Calculated properties

Formula, Case, Method, Calculated thin-slab band gap including surface states before the reaction [eV], Highest occupied orbital energy E_HOMO of the unreacted slab (vacuum level at zero) [eV], Energy of the slab's lowest unoccupied state relative to the vacuum level before reaction [eV], Calculated thin-slab Eg including surface states after reaction and desorption of any gaseous byproduct [eV], Energy of the slab's highest occupied state with respect to vacuum after reaction and desorption of any gaseous byproduct [eV], Position of the reacted slab's lowest empty electronic state relative to E_vac after release of any product gas [eV]
GaN(10-10) passivated with one NH2 group per top-layer Ga and one H atom per top-layer N, "reaction NH2* + H2O2 → OOH* + NH3 (surface group's replacement), 0.99 nm² supercell", HSE06-D3(BJ)//r²SCAN+rVV10, 3.57, -5.72, -2.15, 3.58, -5.84, -2.27